Calculated properties

Calculations on CdMgZnTe3 (Cc) with PET-OMat-S (machine-learned potential) yield a shear modulus (Hill average) of 15.51 GPa, a Young's modulus (Hill average) of 40.75 GPa, a highest zone-centre vibration of the computed cell of 247.4 cm⁻¹, an energy of mixing from CdZn2Te3 and CdMg2Te3 in the Cc structure of 3.353 meV/atom, a Poisson's ratio (Hill average) of 0.314 and a longitudinal speed of sound in a polycrystal of 3.431 km/s.

With MACE-MPA-0 (machine-learned potential), we obtain for MnFeNi4Cu2N2 (I4/mmm) (remark: not the ground state) a shear modulus (Hill average) of 78.28 GPa, a Young's modulus (Hill average) of 204.1 GPa, a highest zone-centre vibration of the computed cell of 582.0 cm⁻¹, an energy of mixing from MnNi2CuN and FeNi2CuN in the P4/mmm structure of 1.028 meV/atom, a Poisson's ratio (Hill average) of 0.304 and a longitudinal speed of sound in a polycrystal of 6.010 km/s.

With PET-OMAD-S (machine-learned potential), we obtain for AlCa2Ga3La2Si4 (Cm) a shear modulus (Hill average) of 40.31 GPa, a Young's modulus (Hill average) of 100.4 GPa, a highest zone-centre vibration of the computed cell of 432.7 cm⁻¹, an energy of mixing from CaLaAl2Si2 and CaLaGa2Si2 in the P-3m1 structure of -11.63 meV/atom, a Poisson's ratio (Hill average) of 0.245 and a longitudinal speed of sound in a polycrystal of 5.146 km/s.

With DFT (r2SCAN), we obtain for LaO6PRa2 (Fm-3m) a shear modulus (Hill average) of 72.93 GPa, a Young's modulus (Hill average) of 187.8 GPa, a Poisson's ratio (Hill average) of 0.287, a longitudinal speed of sound in a polycrystal of 5.432 km/s and a transverse speed of sound in a polycrystal of 2.967 km/s.

With DFT (PBEsol), we obtain for AlAs4GaIn4P2 (Cm) a shear modulus (Hill average) of 32.37 GPa, a Young's modulus (Hill average) of 82.98 GPa, a highest zone-centre vibration of the computed cell of 349.0 cm⁻¹, an energy of mixing from In2AlPAs2 and In2GaPAs2 in the P3m1 structure of 0.808 meV/atom, a Poisson's ratio (Hill average) of 0.282 and a Vickers hardness (empirical estimate) of 4.888 GPa.

Calculations on H2HfTe (R3m) with DFT (LDA) yield a shear modulus (Hill average) of 68.79 GPa, a Young's modulus (Hill average) of 170.2 GPa, an elastic constant C11 of 229.8 GPa, an elastic constant C12 of 61.21 GPa, an elastic constant C13 of 39.35 GPa and an elastic constant C33 of 233.1 GPa.

Calculations on BrHNa2O (P21/m) with DFT (PBEsol) yield a shear modulus (Hill average) of 11.79 GPa, a Young's modulus (Hill average) of 30.77 GPa, a highest zone-centre vibration of the computed cell of 3610 cm⁻¹, a Poisson's ratio (Hill average) of 0.305, a longitudinal speed of sound in a polycrystal of 3.822 km/s and a transverse speed of sound in a polycrystal of 2.025 km/s.

Calculations on CuGaSTe (I212121) with DFT (PBEsol) yield a shear modulus (Hill average) of 29.45 GPa, a Young's modulus (Hill average) of 77.19 GPa, a Poisson's ratio (Hill average) of 0.311, a longitudinal speed of sound in a polycrystal of 4.435 km/s and a transverse speed of sound in a polycrystal of 2.324 km/s.

With SevenNet-0 (machine-learned potential), we obtain for Ru2CoPtNi2Al6 (I4mm) a shear modulus (Hill average) of 41.05 GPa, a Young's modulus (Hill average) of 114.5 GPa, a highest zone-centre vibration of the computed cell of 332.5 cm⁻¹, an energy of mixing from RuPtNiAl3 and RuCoNiAl3 in the P4mm structure of 8.785 meV/atom, a Poisson's ratio (Hill average) of 0.394 and a longitudinal speed of sound in a polycrystal of 5.477 km/s.

With PET-OMat-S (machine-learned potential), we obtain for Al4Lu3Y (Im-3m) a shear modulus (Hill average) of 30.40 GPa, a Young's modulus (Hill average) of 79.19 GPa, a highest zone-centre vibration of the computed cell of 275.0 cm⁻¹, an energy of mixing from YAl and LuAl in the Pm-3m structure of 2.226 meV/atom and a Poisson's ratio (Hill average) of 0.302.

Calculations on Sn4Si3Ge3 (Cm) with SevenNet-0 (machine-learned potential) yield a shear modulus (Hill average) of 16.89 GPa, a Young's modulus (Hill average) of 45.87 GPa, a highest zone-centre vibration of the computed cell of 343.4 cm⁻¹, an energy of mixing from Sn2Si3 and Sn2Ge3 in the C2/m structure of -1.923 meV/atom, a Poisson's ratio (Hill average) of 0.358 and a Vickers hardness (empirical estimate) of 2.551 GPa.

With rev-vdW-DF2, we obtain for AsBGaN (P-6m2) a shear modulus (Hill average) of 40.43 GPa, a Young's modulus (Hill average) of 101.2 GPa, an elastic constant C11 of 370.1 GPa, an elastic constant C12 of 127.5 GPa and an elastic constant C13 of 2.18 GPa.

Calculations on B4ScV (P6/mmm) with PET-OMAD-S (machine-learned potential) yield a shear modulus (Hill average) of 215.8 GPa, a Young's modulus (Hill average) of 485.6 GPa, an elastic constant C11 of 559.1 GPa, an elastic constant C12 of 55.70 GPa, an elastic constant C13 of 94.07 GPa and an elastic constant C33 of 363.4 GPa.

Calculations on AuBa2P (Fm-3m) with PET-OMat-S (machine-learned potential) yield a shear modulus (Hill average) of 18.47 GPa, a Young's modulus (Hill average) of 47.39 GPa, an elastic constant C11 of 75.56 GPa, an elastic constant C12 of 16.82 GPa, an elastic constant C44 of 13.42 GPa and a Poisson's ratio (Hill average) of 0.283.

With MACE-MPA-0 (machine-learned potential), we obtain for NiO16V4Zn5 (C2/m) a shear modulus (Hill average) of 40.86 GPa, a Young's modulus (Hill average) of 109.4 GPa, a highest zone-centre vibration of the computed cell of 846.6 cm⁻¹, an energy of mixing from Zn3V2O8 and Ni3V2O8 in the Cmce structure of 2.053 meV/atom, a Poisson's ratio (Hill average) of 0.339 and a longitudinal speed of sound in a polycrystal of 6.014 km/s.

With PET-MAD-S 1.6 (machine-learned potential), we obtain for Li2CdSn (F-43m) a shear modulus (Hill average) of 22.66 GPa, a Young's modulus (Hill average) of 57.60 GPa, an elastic constant C11 of 52.95 GPa, an elastic constant C12 of 36.43 GPa, an elastic constant C44 of 43.26 GPa and a Poisson's ratio (Hill average) of 0.271.

Calculations on Br6CsSbSn (P312) with MACE-MPA-0 (machine-learned potential) yield a shear modulus (Hill average) of 2.66 GPa, a Young's modulus (Hill average) of 7.23 GPa, an elastic constant C11 of 14.56 GPa, an elastic constant C12 of 9.43 GPa, an elastic constant C13 of 5.32 GPa and an elastic constant C33 of 10.06 GPa.

With PET-OMat-S+D3(BJ) (machine-learned potential), we obtain for GaPSr (P3m1) a shear modulus (Hill average) of 33.05 GPa, a Young's modulus (Hill average) of 80.04 GPa, an elastic constant C11 of 97.19 GPa, an elastic constant C12 of 28.72 GPa, an elastic constant C13 of 25.19 GPa and an elastic constant C33 of 69.04 GPa.

With SevenNet-0 (machine-learned potential), we obtain for MgSe2Ti3Zr3 (P-62m) a shear modulus (Hill average) of 21.59 GPa, a Young's modulus (Hill average) of 60.53 GPa, an elastic constant C11 of 141.0 GPa, an elastic constant C12 of 88.35 GPa, an elastic constant C13 of 97.94 GPa and an elastic constant C33 of 100.0 GPa.

Calculations on LiScAuGa (F-43m) with PET-OMat-S (machine-learned potential) yield a shear modulus (Hill average) of 44.17 GPa, a Young's modulus (Hill average) of 113.8 GPa, an elastic constant C11 of 118.1 GPa, an elastic constant C12 of 75.13 GPa, an elastic constant C44 of 71.23 GPa and a Poisson's ratio (Hill average) of 0.288.

Calculations on Br6PdSr (R-3m) with PET-MAD-S 1.6+D3(BJ) (machine-learned potential) (remark: doubtful: it relaxed to a cell whose proportions differ from the given one's by over 8%) yield a shear modulus (Hill average) of 8.39 GPa, a Young's modulus (Hill average) of 21.55 GPa, an elastic constant C11 of 17.15 GPa, an elastic constant C12 of 9.02 GPa, an elastic constant C13 of 20.51 GPa and an elastic constant C33 of 61.30 GPa.

Calculations on GeLiPdY (F-43m) with SevenNet-0 (machine-learned potential) yield a shear modulus (Hill average) of 15.08 GPa, a Young's modulus (Hill average) of 42.72 GPa, an elastic constant C11 of 91.74 GPa, an elastic constant C12 of 81.41 GPa, an elastic constant C44 of 29.76 GPa and a Poisson's ratio (Hill average) of 0.416.

Calculations on Ag3HfNaS4 (P-43m) with MACE-MPA-0 (machine-learned potential) yield a shear modulus (Hill average) of 14.94 GPa, a Young's modulus (Hill average) of 38.82 GPa, an elastic constant C11 of 57.19 GPa, an elastic constant C12 of 19.61 GPa, an elastic constant C44 of 12.82 GPa and a Poisson's ratio (Hill average) of 0.299.

Calculations on Ca2CuPt3 (R-3m) with PET-OMat-S (machine-learned potential) yield a shear modulus (Hill average) of 49.62 GPa, a Young's modulus (Hill average) of 129.8 GPa, a highest zone-centre vibration of the computed cell of 231.6 cm⁻¹, a Poisson's ratio (Hill average) of 0.308, a longitudinal speed of sound in a polycrystal of 4.047 km/s and a transverse speed of sound in a polycrystal of 2.131 km/s.